Simulation summary

At the DFT-HSE06 level, the Ca–Zn complex (Ca$_{Al}$–Zn$_{Al}$) in wurtzite AlN (P6$_3$mc, #186) (charge 0, spin 1, about C1 symmetry, nucleus: Al with 4 N at 1.86 to 1.88 Å, 5.32 Å from the atom with the most spin) (remark: the isotropic part lacks core polarization) shows a smallest-magnitude principal component of A(²⁷Al) of -11.7 MHz, an intermediate-magnitude principal component of A(²⁷Al) of -12.8 MHz and a largest-magnitude principal value of the ²⁷Al hyperfine tensor of -12.9 MHz.